With rev-vdW-DF2, we obtain for a neutral barium monovacancy (V_Ba) in CoFeBaP2 (I-4m2, tetragonal) (25-atom supercell, referenced to the pure elements) (remark: doubtful: it includes the strain energy of another functional's geometry) a defect formation energy of 2.66 eV.

With HSE06 hybrid DFT, we obtain for a neutral tin-on-zirconium antisite defect (Sn_Zr) (14-fold site) in Sn2Zr6O (P4/mnc, tetragonal) (36-atom supercell, referenced to the pure elements) (remark: doubtful: it includes the strain energy of another functional's geometry) a defect formation energy of 0.95 eV.

With r2SCAN+D3(BJ), we obtain for a neutral platinum-on-vanadium antisite defect (Pt_V) in a sheet of V2PtTe6 (27-atom supercell, referenced to the pure elements) a defect formation energy of 0.12 eV.

Calculations on a neutral zinc monovacancy (V_Zn) in ZnTl2I4 (P21, monoclinic) (28-atom supercell, referenced to the pure elements) with DFT (PBEsol) yield a defect formation energy of 2.92 eV.

With PET-MAD-S 1.6 (machine-learned potential), we obtain for a neutral magnesium monovacancy (V_Mg) (site 2 of 3) in Al2Mg6Sr (P4/mmm, tetragonal) (72-atom supercell, referenced to the pure elements) a defect formation energy of 0.80 eV.

Calculations on a neutral S-on-Pt antisite in PtSbS (P213) (24-atom cell, from the pure elements) with PET-OMat-S (machine-learned potential) yield a defect formation energy of 1.94 eV.

Calculations on a neutral La vacancy in LaPd3S4 (Pm-3n) (32-atom cell, from the pure elements) with DFT (PBEsol) yield a defect formation energy of 6.36 eV.

With DFT (PBEsol), we obtain for a neutral cadmium-on-tellurium antisite defect (Cd_Te) (next to 4 Hg) in ordered Cd0.2Hg0.8Te (I-4, tetragonal) (30-atom supercell, referenced to the pure elements) (remark: doubtful) a defect formation energy of 1.91 eV.

Calculations on a neutral Sb vacancy (site 5 of 6) in In2GaAl3Sb6 (Pm) (24-atom cell, from the pure elements) with DFT (PBEsol) yield a defect formation energy of 2.50 eV.

Calculations on the neutral potassium self-interstitial (K_i) in AlHg2KS4 (I222, orthorhombic) (32-atom supercell, referenced to the pure elements) with DFT (PBEsol) yield a defect formation energy of -0.42 eV.

Calculations on a neutral hafnium monovacancy (V_Hf) in HfSc3Mg2 (P4/mmm, tetragonal) (24-atom supercell, referenced to the pure elements) with r2SCAN meta-GGA yield a defect formation energy of 2.77 eV.

With DFT (PBEsol), we obtain for neutral oxygen in an interstitial position (O_i) in NiPd2Sc3 (P4/mmm, tetragonal) (24-atom supercell, referenced to the pure elements) a defect formation energy of -3.07 eV.